Simulation summary

According to HSE, AgBi5Ta4O18 in Pmc2_1, No. 26 has a calculated band gap of 2.90 eV.